DFT results

Task: estimate the r2SCAN result for La2CuP2O (space group C2/m).
Answer: C11 183 GPa, C12 64.0 GPa, C13 43.5 GPa, C22 187 GPa, C23 56.8 GPa and C33 140 GPa

Task: estimate the r2SCAN result for NaCu3O2 (space group Ibam).
Answer: number of 3d electrons per copper atom in filled states 9.6, copper 3d band centre (filled states only, valence band top at zero) -2.12 eV, number of 2p electrons per oxygen atom in filled states 5.2 and oxygen 2p band centre (filled states only, valence band top at zero) -5.06 eV